1. N₂NpSmTe [P2₁/m, No. 11]: DFT-r2SCAN closest Np–N contact distance 2.01 angstrom, closest Sm–N contact distance 2.36 angstrom, closest Sm–Te contact distance 3.20 angstrom
2. CuO₅SrTe [C2/c, No. 15]: r2SCAN+U closest Cu–O contact distance 1.92 angstrom, closest Te–O contact distance 1.92 angstrom, closest Sr–O contact distance 2.50 angstrom
3. MgMnO₇P₂ [P1̄, No. 2]: r2SCAN+U closest P–O contact distance 1.50 angstrom, closest Mg–O contact distance 2.02 angstrom, closest Mn–O contact distance 2.02 angstrom
4. C₂F₄ [P2₁/c, No. 14]: r2SCAN+rVV10 closest C–F contact distance 1.32 angstrom
5. MnO₄Pu [Cmmm, No. 65]: r2SCAN+U closest Mn–O contact distance 1.90 angstrom, closest Pu–O contact distance 1.99 angstrom
6. Ir₄Si₂Zr [Pnma, No. 62]: DFT-r2SCAN closest Ir–Si contact distance 2.34 angstrom, closest Zr–Ir contact distance 2.70 angstrom
7. BaScIrO6 [P312]: DFT-r2SCAN closest Ir–O contact distance 1.90 angstrom, closest Sc–O contact distance 2.09 angstrom, closest Ba–O contact distance 2.69 angstrom
8. Co2Pd8Pt [C2/m]: DFT-r2SCAN closest Co–Pd contact distance 2.61 angstrom, nearest-neighbour Pd–Pd distance 2.68 angstrom, closest Pd–Pt contact distance 2.73 angstrom